luzonite Ga3AlAs4 (P-43m), Y on Ga's site, an ordered alloy; HSE06 hybrid DFT; closest yttrium–arsenic distance, charge state 0: 2.72 Å; magnitude of the Y displacement from its lattice site for defect charge 0: 0.05 Å